1. beta-lead(II) oxide (Pbcm), +3.6% (100) biaxial strain, out-of-plane dimension fixed: rev-vdW-DF2 (remark: doubtful) hole conductivity effective mass (directional harmonic mean) 2.420 m_e
2. lead bismuth niobium oxide (Pb$_2$BiNbO$_6$) (R3): r2SCAN+rVV10 hole conductivity effective mass (directional harmonic mean) 0.661 m_e
3. cubic SrSnO3 (Pm-3m), -1.5% biaxial strain in the (111) plane: BLYP+D3(BJ) (remark: doubtful) hole conductivity effective mass (directional harmonic mean) 1.084 m_e
4. SbAs3Te6 (P21/m), +2.4% biaxial strain in the (001) plane: TM hole conductivity effective mass (directional harmonic mean) 0.415 m_e
5. ordered WSe$_{1.25}$Te$_{0.75}$ (Cm): rev-vdW-DF2 hole conductivity effective mass (directional harmonic mean) 1.104 m_e
6. calcium gallium telluride (CaGa$_2$Te$_4$) (P$\bar{4}$2m): PBEsol (remark: doubtful) hole conductivity effective mass (directional harmonic mean) 0.848 m_e
7. PbSnCaSrTe$_4$ (P2/m), ε_[010] = +1%, uniaxial: PBEsol hole conductivity effective mass (directional harmonic mean) 0.266 m_e, E$_{strain}$ 0.440 meV per atom, axial stress under uniaxial loading (tensile positive) 0.431 GPa
8. 2H-ScCuO2 (P63/mmc), +1.5% uniaxial strain along [0001]: PBEsol (remark: doubtful) hole conductivity effective mass (directional harmonic mean) 1.912 m_e
9. magnesium sodium tin sulfide (MgNa$_2$SnS$_4$) (P$\bar{4}$2m), cell parameters taken from MgAg$_2$SnS$_4$: HSE06 (remark: doubtful: two programs disagree under PBEsol) hole conductivity effective mass (directional harmonic mean) 1.761 m_e
10. Bi$_2$GeO$_5$ (Cmc2$_1$), ε_[010] = -3.6%, uniaxial: PBEsol hole conductivity effective mass (directional harmonic mean) 1.524 m_e, E$_{strain}$ 6.136 meV per atom, axial stress under uniaxial loading (tensile positive) -3.711 GPa
11. CdZnGeSe4 (I-4), -4.5% biaxial strain in the (001) plane: TPSS (remark: doubtful) hole conductivity effective mass (directional harmonic mean) 0.721 m_e
12. magnesium cadmium zinc telluride (MgCd$_2$ZnTe$_4$) (R3m), under biaxial strain of -0.75% in the (0001) plane: PBEsol hole conductivity effective mass (directional harmonic mean) 0.225 m_e, E$_{strain}$ 0.954 meV per atom, average in-plane normal stress (+ tensile, − compressive) -0.558 GPa
13. SiO2 (P21/c), -2.25% biaxial strain in the (100) plane, other dimensions held: TASK hole conductivity effective mass (directional harmonic mean) 3.041 m_e
14. Al$_4$Se$_4$BrClI$_2$ (P1): rev-vdW-DF2 (remark: doubtful: it relaxed to a cell whose proportions differ from the given one's by over 8%) hole conductivity effective mass (directional harmonic mean) 0.660 m_e
15. anatase-type tin dioxide: PBEsol (remark: doubtful) hole conductivity effective mass (directional harmonic mean) 3.319 m_e
16. silver thallium zirconium sulfide (Ag$_3$TlZrS$_4$) (P$\bar{4}$3m): PBEsol hole conductivity effective mass (directional harmonic mean) 0.747 m_e
17. cadmium tin oxide (CdSnO$_2$) (Pmm2), at 8 GPa: r2SCAN+rVV10 (remark: doubtful) hole conductivity effective mass (directional harmonic mean) 0.392 m_e
18. C$_8$H$_6$N$_2$O$_2$S$_4$ (P$\bar{1}$): r2SCAN+D3(BJ) hole conductivity effective mass (directional harmonic mean) 0.810 m_e
19. barium lanthanum bismuth oxide (Ba$_2$LaBiO$_6$) (R$\bar{3}$): PBEsol (remark: doubtful) hole conductivity effective mass (directional harmonic mean) 1.579 m_e
20. hafnium oxide (Pmn2$_1$), [100]–[010] shear strain: +2.25%: r²SCAN (remark: doubtful) hole conductivity effective mass (directional harmonic mean) 3.226 m_e
21. Tl$_2$GeSe$_3$ (P$\bar{1}$), under biaxial strain of +1.5% in the (001) plane: PBEsol hole conductivity effective mass (directional harmonic mean) 0.570 m_e, E$_{strain}$ 0.971 meV per atom, average in-plane normal stress (+ tensile, − compressive) 0.411 GPa
22. Ta3NbO10 (Cm): vdW-DF-cx (remark: doubtful) hole conductivity effective mass (directional harmonic mean) 2.125 m_e
23. AgH$_2$OCl (Pmma), under biaxial strain of +2% in the (001) plane: LDA (remark: doubtful) hole conductivity effective mass (directional harmonic mean) 0.976 m_e
24. rubidium titanium tungsten nitride (Rb$_2$TiWN$_4$) (I$\bar{4}$): LAK hole conductivity effective mass (directional harmonic mean) 0.722 m_e